First-principles data

Q: What does r2SCAN give for VPt₉Zn₂ (P4/mmm)?
A: The formation energy per atom is -0.45 eV per atom.

Task: estimate the r2SCAN result for VS₄At (P1̄).
Answer: average vanadium spin moment with its induced spin polarisation included 0.49 Bohr magnetons

Q: What does r2SCAN give for Ca₃Cr₃N₅ (P1̄)?
A: The Pugh's ductility index (B/G) is 2.61, the longitudinal sound velocity is 6.62 km s⁻¹, the shear wave velocity is 3.33 km s⁻¹, the average elastic wave velocity v_m is 3.74 km s⁻¹, the T_Debye is 469 K and the minimum lattice contribution to the thermal conductivity is 1.3 W/m-K.

Task: estimate the r2SCAN result for CeRh₂Ge₂ (I4/mmm).
Answer: N(E_F) 0.76 per eV per atom

Task: estimate the r²SCAN+U result for Am₂TaVO₆ (P2₁/c).
Answer: mean net atomic charge of Am from Bader analysis 1.85 e, mean net atomic charge of Ta from Bader analysis 2.90 e, mean net atomic charge of V from Bader analysis 1.58 e and mean net atomic charge of O from Bader analysis -1.36 e

Task: estimate the r²SCAN+U result for FeHfF₆ (P1̄).
Answer: max. atomic-sphere spin moment m_s 3.49 Bohr magnetons

Task: estimate the r2SCAN result for BaAu11 (I41/amd).
Answer: average Bader volume per Ba atom 25.0 Å^3 and average Bader volume per Au atom 19.8 Å^3

Q: What does r2SCAN give for Mg₂Ga₂Se₅ (P3̄m1)?
A: The r²SCAN energy gap without spin-orbit interaction is 0.96 eV.

Q: What does r²SCAN shifted to the HSE06 gap + SOC give for PaOSBr (R3m)?
A: The computed absorption onset energy minus bandgap is 0.22 eV, the direct absorption edge (α = 10 μm⁻¹) is 2.71 eV, the coefficient of direct absorption for 589 nm light is 0.00 per μm and the theoretical maximum power conversion efficiency of a 0.5 μm thick solar cell from direct absorption is 12.1 %.

Q: What does r²SCAN+rVV10 give for Na₂U₃Po₆ (C2/m)?
A: The total magnetic moment per atom is 0.73 μ_B/atom.

Q: What does r²SCAN+U shifted to the HSE06 gap give for K₂Na₄Co₂O₅ (P4₂/mnm)?
A: The direct absorption edge (α = 1 μm⁻¹) is 3.51 eV, the computed absorption onset energy minus bandgap is 0.31 eV, the direct absorption edge (α = 10 μm⁻¹) is 4.32 eV, the coefficient of direct absorption for 589 nm light is 0.00 per μm and the theoretical maximum power conversion efficiency of a 0.5 μm thick solar cell from direct absorption is 1.2 %.

Q: What does r2SCAN give for Sr₂RhHfO₆ (Fm3̄m)?
A: The volume is 12.9 A^3/atom.

Q: What does r2SCAN give for CrRu4Ga3 (I4/mmm)?
A: The PDOS(E_F) of chromium 3d orbitals per eV per atom of Cr is 1.26, the PDOS(E_F) of ruthenium 4d orbitals per eV per atom of Ru is 1.08, the PDOS(E_F) of gallium 4s orbitals per eV per atom of Ga is 0.039 and the PDOS(E_F) of gallium 4p orbitals per eV per atom of Ga is 0.17.

Q: What does r2SCAN give for Ti₆MoZn₅ (Cmmm)?
A: The per-atom electron population of the occupied Ti(3d) states is 3.1, the titanium 3d band centre (filled states only, Fermi level at zero) is -1.34 eV, the per-atom electron population of the occupied Mo(4d) states is 5.7, the molybdenum 4d band centre (filled states only, Fermi level at zero) is -1.73 eV, the per-atom electron population of the occupied Zn(3d) states is 9.9 and the zinc 3d band centre (filled states only, Fermi level at zero) is -7.13 eV.

Q: What does r2SCAN give for NbO₂ (Pbca)?
A: The mean net atomic charge of Nb from Bader analysis is 2.50 e and the mean net atomic charge of O from Bader analysis is -1.25 e.

Task: estimate the r²SCAN+rVV10 result for Cs2SrH2Cl2 (I4/mmm).
Answer: volume 30.0 A^3/atom

Task: estimate the r2SCAN result for La2PdGa8 (P4/mmm).
Answer: mean net atomic charge of La from Bader analysis 1.25 e, mean net atomic charge of Pd from Bader analysis -0.93 e and mean net atomic charge of Ga from Bader analysis -0.20 e

Q: What does r2SCAN give for Sr₃MgSi₂O₈ (P3̄m1)?
A: The Pugh's ductility index (B/G) is 1.59, the longitudinal sound velocity is 6.81 km s⁻¹, the shear wave velocity is 3.99 km s⁻¹, the average elastic wave velocity v_m is 4.42 km s⁻¹, the T_Debye is 564 K and the minimum lattice contribution to the thermal conductivity is 1.5 W/m-K.

Q: What does r2SCAN give for Nb₇B₄C₄ (Immm)?
A: The C44 is 182 GPa, the C55 is 170 GPa and the C66 is 268 GPa.

Q: What does r2SCAN give for Hf₃Zr₂Pt₃ (P6₃/mcm)?
A: The Zr–Zr nearest-neighbor distance is 2.66 Å and the shortest Hf–Pt bond length is 2.82 Å.

Q: What does r²SCAN+rVV10 give for MgCdTe₂ (Pm)?
A: The per-atom electron population of the occupied Cd(4d) states is 10, the band center ε_4d − E_VBM of occupied Cd states is -8.25 eV, the per-atom electron population of the occupied Te(5s) states is 1.9, the band center ε_5s − E_VBM of occupied Te states is -10.46 eV, the per-atom electron population of the occupied Te(5p) states is 5.1 and the band center ε_5p − E_VBM of occupied Te states is -1.76 eV.

Q: What does r2SCAN give for Fr₃GaF₆ (Fm3̄m)?
A: The energy above hull (E_hull) is 0.0 meV per atom, the volumetric mass density is 6.48 g/cm^3 and the ΔE_f with SOC is -2.982 eV per atom.

Task: estimate the r2SCAN result for AgCrTiS4 (P2/m).
Answer: hole mass m_h at 21 degrees from [101̄] 0.30 mₑ, effective mass of holes in the b direction 1.4 mₑ and hole mass m_h at 19 degrees from [101] 1.9 mₑ

Q: What does r2SCAN give for Ba₂Pd₆PtSb (C2/m)?
A: The mean net atomic charge of Ba from Bader analysis is 1.35 e, the mean net atomic charge of Pd from Bader analysis is -0.38 e, the mean net atomic charge of Pt from Bader analysis is -0.70 e and the mean net atomic charge of Sb from Bader analysis is 0.31 e.

Q: What does r2SCAN give for Pt₂ZnGa₃ (Pmc2₁)?
A: The lightness in the CIE L*a*b* color space is 78, the a* (CIELAB colour) is -1, the CIE 1976 b* coordinate is 0.00 and the C* is 1.

Q: What does r2SCAN give for Gd4IrIn (F-43m)?
A: The magnetization is 0.25 T and the spin polarization of the density of states at the Fermi level is 1 %.

Q: What does HSE06 give for Al₂GeCl₈ (C2/m)?
A: The computed smallest direct gap is 4.99 eV and the computed E_gap with SO coupling is 4.69 eV.

Task: estimate the r²SCAN+rVV10 result for the 99Ru Mössbauer spectrum of VRuBi (P4/nmm).
Answer: chemical isomer shift of Ru relative to ruthenium metal -0.24 mm/s, Ru quadrupole coupling constant -0.45 mm/s, electric field gradient (EFG) V_zz at ruthenium nuclei -5.80 ×10²¹ V/m² and asymmetry parameter η of the Ru EFG tensor 0.00

Q: What does r2SCAN give for Ni2GaSi3 (C2221)?
A: The formation energy per atom is -0.32 eV per atom.

Task: estimate the r²SCAN+rVV10 result for SrPbSnBr₆ (P4₂nm).
Answer: electric field gradient (EFG) V_zz at strontium nuclei 1.84 ×10²¹ V/m², asymmetry parameter η of the Sr EFG tensor 0.52, size of the Sr NMR quadrupolar coupling C_Q 13.6 MHz, highest nuclear quadrupole resonance frequency of strontium 2.21 MHz, electric field gradient (EFG) V_zz at lead nuclei -4.98 ×10²¹ V/m² and asymmetry parameter η of the Pb EFG tensor 0.67

Task: estimate the r2SCAN result for TiS (Pnma).
Answer: N(E_F) 0.44 per eV per atom

Task: estimate the r²SCAN+rVV10 result for FrCu₃S₂ (P3̄m1).
Answer: density of states effective mass for electrons 1.2 mₑ, effective density of states in the conduction band at 300 K 3.3e+19 cm⁻³, spacing of the two lowest CBs 1.69 eV, hole effective mass 0.96 mₑ, m_h* (DOS) 1.7 mₑ and 300 K effective density of valence-band states N_V 5.4e+19 cm⁻³